DFT results

crystal & case & method & remark & initial-state Bader charge of Ru (no core hole) [e] & q_Bader(Ru) with the core hole (hole charge included) [e] \\
\hline
0.25 ML O(hcp)/Ru(0001)-(2×2) & surface Ru atom (bonded to 9 Ru, and to Cl of the adsorbate; 1.2 Å below the adsorbate-free surface's top heavy atom) beside intact adsorbed WOCl4, coverage 0.99 per nm² & r2SCAN on r2SCAN+rVV10 geometries & at best metastable, as a reacted form is lower & 0.12 & -0.18 \\